r2SCAN+rVV10 run on SiBCN (amorphous, 8 at% H, model formula Si28B24N54C8H10), reaction B-N + HF → B-F + H-N of one molecule with one B-N bond, at one 1.44 Å bond picked for a low transition state, with the attacked B bonded to 3 N, and the leaving N to 1 H, 1 B and 1 Si at angles of 116° and 118° to the bond, with the molecule beside it, before it reacts (remark: the glass is a bond-switching model) finished: B···N separation of the attacked centre and the leaving atom = 1.44 Å, B···F separation of the attacked centre and the guest molecule's F = 4.15 Å, F–H distance (F from the molecule, H the transferred atom) = 0.97 Å, distance between the leaving N and the transferred H = 4.36 Å
r2SCAN+rVV10 run on sp²-bonded amorphous phase of BN, reaction B-N + NH3 → B-NH2 + H-N of one molecule with one B-N bond, in the pre-reaction complex at one representative 1.5 Å B–N bond, attacked B coordinated by 3 N, leaving N by 3 B at 114° and 115° to that bond (remark: the glass is a bond-switching model; other bonds change too) finished: B···N separation of the attacked centre and the leaving atom = 1.50 Å, B···N separation of the attacked centre and the guest molecule's N = 4.32 Å, N–H distance (N from the molecule, H the transferred atom) = 1.02 Å, distance between the leaving N and the transferred H = 4.34 Å